Computed values

Within HSE12s, the (110) surface of TiIrPdCu in F-43m (10.7 Å film) is found to have a calculated band gap of 0.00 eV.
Within HSE06, ZrPd₂Au (1 0 0) in I4/mmm, #139 (t_film = 8.1 Å) is found to have a calculated band gap of 0.00 eV.
Within SG4, the (110) surface of PtHg in P4/mmm (8.4 Å film) is found to have a calculated band gap of 0.00 eV.
HfSn₄SSe₉ in Cm, #8 was studied in r2SCAN+D3(BJ)-ATM+SOC, where its calculated band gap equals 0.47 eV.
beta-strontium hafnium sulfide (1 0 0) (t_film = 3.5 Å) was studied in HSE06, where its calculated band gap equals 1.56 eV.
LiMnF₄ (0 0 1) in P2₁/c, #14 (t_film = 13.1 Å) was studied in HSE06, where its calculated band gap equals 4.10 eV.
HgP₂ in P4₃2₁2, #96 was studied in HSE06, where its calculated band gap equals 1.93 eV.
TiCu₂ (0 1 0) in Cmcm, #63 (t_film = 11.3 Å) was studied in HSEsol, where its calculated band gap equals 0.00 eV.